Computed values

Compound; Case; Theory; Remark; Total energy relative to the ferroelectric orthorhombic (Pca2_1) film [meV per formula unit]
antipolar orthorhombic (Pbca) ZrO2 doped with 3.12 cat.% Sr, charge-compensated by oxygen vacancies on 1.56% of the O sites; -2% biaxial strain relative to the polar phase's (001) plane, lowest-energy orientation for this phase, one Zr31SrO63 SQS cell; HSE06 on r2SCAN+rVV10 geometries; not checked against measurements; -34.8
antipolar orthorhombic (Pbca) Hf0.5Zr0.5O2 doped with 6.25 cat.% Al, charge-compensated by oxygen vacancies on 1.56% of the O sites; -3% biaxial strain relative to the polar phase's (001) plane, lowest-energy orientation for this phase, one Hf15Zr15Al2O63 SQS cell; HSE06 on r2SCAN+rVV10 geometries; not checked against measurements; -62.3
HfO2:Ba (Pca2₁, 3.12% cation-site substitution, 1.56% of O sites vacant for charge balance); -1% biaxial strain relative to the polar phase's (001) plane, lowest-energy orientation for this phase, one Hf31BaO63 SQS cell; r2SCAN+rVV10; not checked against measurements; 0.0
tetragonal (P42/nmc) ZrO2 with Ba on 3.12% of the cation sites and compensating vacancies on 1.56% of the O sites; clamped to the polar phase's (111) plane at -3% biaxial strain, in its own lowest orientation, one quasi-random Zr31BaO63 cell; PBEsol; "the same calculation in r2SCAN+rVV10 missed its lab check; the tetragonal cell is distorted, and is tetragonal only on average"; -45.5
Hf0.5Zr0.5O2:Y (Pca2₁, 6.25% cation-site substitution, 1.56% of O sites vacant for charge balance); +3% biaxial strain relative to the polar phase's (001) plane, lowest-energy orientation for this phase, one Hf15Zr15Y2O63 SQS cell; LDA; not checked against measurements; -23.3
tetragonal (P42/nmc) ZrO2 with Gd on 6.25% of the cation sites and compensating vacancies on 1.56% of the O sites; clamped to the polar phase's (111) plane at 0% biaxial strain, in its own lowest orientation, one quasi-random Zr30Gd2O63 cell; LDA; the same calculation in r2SCAN+rVV10 missed its lab check; -18.7
antipolar orthorhombic (Pbca) Hf0.5Zr0.5O2 doped with 3.12 cat.% Ca, charge-compensated by oxygen vacancies on 1.56% of the O sites; +2% biaxial strain relative to the polar phase's (111) plane, lowest-energy orientation for this phase, one Zr16Hf15CaO63 SQS cell; PBEsol; not checked against measurements; -2.3
antipolar orthorhombic (Pbca) ZrO2; clamped to the polar phase's (111) plane at +1% biaxial strain, in its own lowest orientation; HSE06 on r2SCAN+rVV10 geometries; not checked against measurements; -1.0
P21/c HfO2; coherent with the (001) plane of the polar phase at 0% biaxial strain, in its own most stable orientation; r²SCAN; not checked against measurements; -53.4
tetragonal (P42/nmc) HfO2:Ca with Ca at a cation-site fraction of 3.12% and compensating V_O at an O-site fraction of 1.56%; -3% biaxial strain relative to the polar phase's (001) plane, lowest-energy orientation for this phase, one Hf31CaO63 SQS cell; PBEsol; the same calculation in r2SCAN+rVV10 missed its lab check; 26.5
antipolar orthorhombic (Pbca) Hf0.5Zr0.5O2 with Sc on 6.25% of the cation sites and compensating vacancies on 1.56% of the O sites; clamped to the polar phase's (111) plane at 0% biaxial strain, in its own lowest orientation, one quasi-random Hf15Zr15Sc2O63 cell; r2SCAN+rVV10; not checked against measurements; -13.7
tetragonal (P42/nmc) Hf0.5Zr0.5O2; clamped to the polar phase's (111) plane at -3% biaxial strain, in its own lowest orientation, one quasi-random Hf16Zr16O64 cell; PBEsol; "the same calculation in r2SCAN+rVV10 missed its lab check; the tetragonal cell is distorted, and is tetragonal only on average"; -30.9